Computed values

Cs3CaHg2Cl9 in P-3m1 was studied in r²SCAN+rVV10, where its electron density-of-states effective mass equals 0.30 m₀, its Nc at 300 K equals 4.2e+18 per cm³, its energy offset of the second conduction band from the first equals 2.91 eV, its hole effective mass equals 1.7 m₀, its DOS effective mass m*_DOS (holes) equals 5.6 m₀ and its valence-band effective DOS at 300 K equals 3.3e+20 per cm³.
Within r2SCAN meta-GGA, CsH2BrF8 in C2/m is found to have an electron density-of-states effective mass of 13 m₀, a Nc at 300 K of 1.1e+21 per cm³, an energy offset of the second conduction band from the first of 0.26 eV, a hole effective mass of 9.4 m₀, a DOS effective mass m*_DOS (holes) of 16 m₀ and a valence-band effective DOS at 300 K of 1.6e+21 per cm³.
Within r²SCAN+rVV10, C18H10BrFNNiS10 in P1 is found to have an electron density-of-states effective mass of 11 m₀, a Nc at 300 K of 9.8e+20 per cm³, an energy offset of the next same-spin conduction band of 0.65 eV, a hole effective mass of 19 m₀, a DOS effective mass m*_DOS (holes) of 10 m₀ and a valence-band effective DOS at 300 K of 8e+20 per cm³.
Within r²SCAN+rVV10, RbPrTe4 in P4/nbm is found to have an electron density-of-states effective mass of 2.2 m₀, a Nc at 300 K of 8.2e+19 per cm³, an energy offset of the second conduction band from the first of 0.21 eV, a hole effective mass of 0.40 m₀, a DOS effective mass m*_DOS (holes) of 0.86 m₀ and a valence-band effective DOS at 300 K of 2e+19 per cm³.
VN2F4 in P2/m was studied in r²SCAN+U+rVV10, where its electron density-of-states effective mass equals 22 m₀, its Nc at 300 K equals 2.6e+21 per cm³, its energy offset of the next same-spin conduction band equals 0.01 eV, its absolute energy difference between the majority- and minority-spin conduction band edges equals 0.69 eV, its hole effective mass equals 8.7 m₀ and its DOS effective mass m*_DOS (holes) equals 16 m₀.
Y3WO6(BO3) in P63 was studied in r2SCAN meta-GGA, where its electron density-of-states effective mass equals 3.0 m₀, its Nc at 300 K equals 1.3e+20 per cm³, its energy offset of the second conduction band from the first equals 0.18 eV, its hole effective mass equals 3.4 m₀, its DOS effective mass m*_DOS (holes) equals 6.3 m₀ and its valence-band effective DOS at 300 K equals 4e+20 per cm³.
Ba3Te2O9 in P63/mmc was studied in r2SCAN meta-GGA, where its electron density-of-states effective mass equals 0.49 m₀, its Nc at 300 K equals 8.6e+18 per cm³, its energy offset of the second conduction band from the first equals 0.45 eV, its hole effective mass equals 3.0 m₀, its DOS effective mass m*_DOS (holes) equals 2.9 m₀ and its valence-band effective DOS at 300 K equals 1.3e+20 per cm³.
Ba2(H2PO3)2(C2O4) in C2/c was studied in r²SCAN+rVV10, where its electron density-of-states effective mass equals 4.0 m₀, its Nc at 300 K equals 2e+20 per cm³, its energy offset of the second conduction band from the first equals 0.05 eV, its hole effective mass equals 7.0 m₀, its DOS effective mass m*_DOS (holes) equals 9.8 m₀ and its valence-band effective DOS at 300 K equals 7.7e+20 per cm³.
LiEuSiO4 in P21/c was studied in r2SCAN meta-GGA, where its electron density-of-states effective mass equals 10 m₀, its Nc at 300 K equals 8.4e+20 per cm³, its energy offset of the next same-spin conduction band equals 0.00 eV, its absolute energy difference between the majority- and minority-spin conduction band edges equals 3.90 eV, its hole effective mass equals 24 m₀ and its DOS effective mass m*_DOS (holes) equals 15 m₀.
Within r2SCAN meta-GGA, Ca2BN2H in Pnma is found to have an electron density-of-states effective mass of 2.3 m₀, a Nc at 300 K of 8.9e+19 per cm³, an energy offset of the second conduction band from the first of 0.00 eV, a hole effective mass of 1.5 m₀, a DOS effective mass m*_DOS (holes) of 1.4 m₀ and a valence-band effective DOS at 300 K of 3.9e+19 per cm³.
HgNpS2 in P-3m1 was studied in r²SCAN+rVV10, where its electron density-of-states effective mass equals 5.8 m₀, its Nc at 300 K equals 3.5e+20 per cm³, its energy offset of the next same-spin conduction band equals 0.00 eV, its absolute energy difference between the majority- and minority-spin conduction band edges equals 0.87 eV, its hole effective mass equals 0.57 m₀ and its DOS effective mass m*_DOS (holes) equals 1.5 m₀.
Within r²SCAN+rVV10, C13H13F3N2O2 in P-1 is found to have an electron density-of-states effective mass of 18 m₀, a Nc at 300 K of 1.9e+21 per cm³, an energy offset of the second conduction band from the first of 0.00 eV, a hole effective mass of 26 m₀, a DOS effective mass m*_DOS (holes) of 14 m₀ and a valence-band effective DOS at 300 K of 1.3e+21 per cm³.
Within r²SCAN+U, CaNi2O4 in P-1 is found to have an electron density-of-states effective mass of 4.5 m₀, a Nc at 300 K of 2.4e+20 per cm³, an energy offset of the next same-spin conduction band of 0.08 eV, a hole effective mass of 2.2 m₀, a DOS effective mass m*_DOS (holes) of 4.1 m₀ and a valence-band effective DOS at 300 K of 2.1e+20 per cm³.
Li7P3S11 in P-1 was studied in r2SCAN meta-GGA, where its electron density-of-states effective mass equals 1.8 m₀, its Nc at 300 K equals 6.2e+19 per cm³, its energy offset of the second conduction band from the first equals 0.02 eV, its hole effective mass equals 6.5 m₀, its DOS effective mass m*_DOS (holes) equals 9.0 m₀ and its valence-band effective DOS at 300 K equals 6.8e+20 per cm³.
Within r2SCAN meta-GGA, BaPdV2O8 in P-3 is found to have an electron density-of-states effective mass of 16 m₀, a Nc at 300 K of 1.7e+21 per cm³, an energy offset of the second conduction band from the first of 0.00 eV, a hole effective mass of 3.1 m₀, a DOS effective mass m*_DOS (holes) of 5.1 m₀ and a valence-band effective DOS at 300 K of 2.9e+20 per cm³.
SrBi2Te4 in Cmcm was studied in r²SCAN+rVV10, where its electron density-of-states effective mass equals 0.27 m₀, its Nc at 300 K equals 3.5e+18 per cm³, its energy offset of the second conduction band from the first equals 0.01 eV, its hole effective mass equals 0.59 m₀, its DOS effective mass m*_DOS (holes) equals 0.59 m₀ and its valence-band effective DOS at 300 K equals 1.1e+19 per cm³.
Fr3Hg2F7 in I4/mmm was studied in r2SCAN meta-GGA, where its electron density-of-states effective mass equals 0.47 m₀, its Nc at 300 K equals 8e+18 per cm³, its energy offset of the second conduction band from the first equals 1.30 eV, its hole effective mass equals 1.6 m₀, its DOS effective mass m*_DOS (holes) equals 6.6 m₀ and its valence-band effective DOS at 300 K equals 4.3e+20 per cm³.
Within r2SCAN meta-GGA, K3BS3O12 in Ibca is found to have an electron density-of-states effective mass of 0.61 m₀, a Nc at 300 K of 1.2e+19 per cm³, an energy offset of the second conduction band from the first of 0.70 eV, a DOS effective mass m*_DOS (holes) of 26 m₀, a valence-band effective DOS at 300 K of 3.3e+21 per cm³ and an energy spacing of the two uppermost valence bands of 0.00 eV.
CsLaCo2Br8 in R-3 was studied in r²SCAN+U+rVV10, where its electron density-of-states effective mass equals 21 m₀, its Nc at 300 K equals 2.4e+21 per cm³, its energy offset of the next same-spin conduction band equals 0.20 eV, its hole effective mass equals 5.6 m₀, its DOS effective mass m*_DOS (holes) equals 8.7 m₀ and its valence-band effective DOS at 300 K equals 6.4e+20 per cm³.
Within r²SCAN+U, AgCrP2O7 in P21/c is found to have an electron density-of-states effective mass of 6.8 m₀, a Nc at 300 K of 4.5e+20 per cm³, an energy offset of the next same-spin conduction band of 0.02 eV, a hole effective mass of 7.1 m₀, a DOS effective mass m*_DOS (holes) of 5.5 m₀ and a valence-band effective DOS at 300 K of 3.3e+20 per cm³.
Ba2PrRuO6 in Fm-3m was studied in r2SCAN meta-GGA, where its electron density-of-states effective mass equals 1.5 m₀, its Nc at 300 K equals 4.4e+19 per cm³, its energy offset of the next same-spin conduction band equals 0.50 eV, its hole effective mass equals 2.7 m₀, its DOS effective mass m*_DOS (holes) equals 3.5 m₀ and its valence-band effective DOS at 300 K equals 1.6e+20 per cm³.
Cs2UI4Br2 in P-1 was studied in r²SCAN+U, where its electron density-of-states effective mass equals 10 m₀, its Nc at 300 K equals 8.5e+20 per cm³, its energy offset of the next same-spin conduction band equals 0.25 eV, its absolute energy difference between the majority- and minority-spin conduction band edges equals 1.07 eV, its hole effective mass equals 3.3 m₀ and its DOS effective mass m*_DOS (holes) equals 2.1 m₀.
Within r2SCAN meta-GGA, Na3Fe2S4 in Pnma is found to have an electron density-of-states effective mass of 6.5 m₀, a Nc at 300 K of 4.1e+20 per cm³, an energy offset of the next same-spin conduction band of 0.00 eV, a hole effective mass of 8.7 m₀, a DOS effective mass m*_DOS (holes) of 10 m₀ and a valence-band effective DOS at 300 K of 8.2e+20 per cm³.
C16H14N2O4Zn in P-1 was studied in r²SCAN+rVV10, where its electron density-of-states effective mass equals 12 m₀, its Nc at 300 K equals 9.9e+20 per cm³, its energy offset of the second conduction band from the first equals 0.02 eV, its hole effective mass equals 8.7 m₀, its DOS effective mass m*_DOS (holes) equals 8.1 m₀ and its valence-band effective DOS at 300 K equals 5.8e+20 per cm³.
Ba5P4 in Pnma was studied in r²SCAN+rVV10, where its electron density-of-states effective mass equals 6.6 m₀, its Nc at 300 K equals 4.2e+20 per cm³, its energy offset of the second conduction band from the first equals 0.00 eV, its hole effective mass equals 1.0 m₀, its DOS effective mass m*_DOS (holes) equals 1.3 m₀ and its valence-band effective DOS at 300 K equals 3.7e+19 per cm³.
Within r²SCAN+U, CaLaAgFeO6 in P1 is found to have an electron density-of-states effective mass of 2.8 m₀, a Nc at 300 K of 1.2e+20 per cm³, an energy offset of the next same-spin conduction band of 0.06 eV, a hole effective mass of 1.9 m₀, a DOS effective mass m*_DOS (holes) of 3.5 m₀ and a valence-band effective DOS at 300 K of 1.6e+20 per cm³.
Rb3AgGe4 in Pmmn was studied in r2SCAN meta-GGA, where its electron density-of-states effective mass equals 0.92 m₀, its Nc at 300 K equals 2.2e+19 per cm³, its energy offset of the second conduction band from the first equals 0.00 eV, its hole effective mass equals 0.43 m₀, its DOS effective mass m*_DOS (holes) equals 2.0 m₀ and its valence-band effective DOS at 300 K equals 6.8e+19 per cm³.
Tl3NdSm2S6 in C2/m was studied in r²SCAN+rVV10, where its electron density-of-states effective mass equals 3.2 m₀, its Nc at 300 K equals 1.4e+20 per cm³, its energy offset of the second conduction band from the first equals 0.23 eV, its hole effective mass equals 0.36 m₀, its DOS effective mass m*_DOS (holes) equals 0.38 m₀ and its valence-band effective DOS at 300 K equals 5.8e+18 per cm³.
SmPN3 in C2/c was studied in r2SCAN meta-GGA, where its electron density-of-states effective mass equals 1.6 m₀, its Nc at 300 K equals 4.9e+19 per cm³, its energy offset of the second conduction band from the first equals 1.80 eV, its hole effective mass equals 1.4 m₀, its DOS effective mass m*_DOS (holes) equals 3.0 m₀ and its valence-band effective DOS at 300 K equals 1.3e+20 per cm³.
Within r²SCAN+rVV10, CdBrCl in P3m1 is found to have an electron density-of-states effective mass of 0.33 m₀, a Nc at 300 K of 4.8e+18 per cm³, an energy offset of the second conduction band from the first of 2.58 eV, a hole effective mass of 1.8 m₀, a DOS effective mass m*_DOS (holes) of 5.0 m₀ and a valence-band effective DOS at 300 K of 2.8e+20 per cm³.
C11H14N4 in P-1 was studied in r²SCAN+rVV10, where its electron density-of-states effective mass equals 10 m₀, its Nc at 300 K equals 8.4e+20 per cm³, its energy offset of the second conduction band from the first equals 0.10 eV, its hole effective mass equals 7.9 m₀, its DOS effective mass m*_DOS (holes) equals 8.5 m₀ and its valence-band effective DOS at 300 K equals 6.2e+20 per cm³.
Within r²SCAN+rVV10, Cs2SnBr5F in I4mm is found to have an electron density-of-states effective mass of 0.43 m₀, a Nc at 300 K of 7.1e+18 per cm³, an energy offset of the second conduction band from the first of 3.32 eV, a hole effective mass of 1.4 m₀, a DOS effective mass m*_DOS (holes) of 2.8 m₀ and a valence-band effective DOS at 300 K of 1.2e+20 per cm³.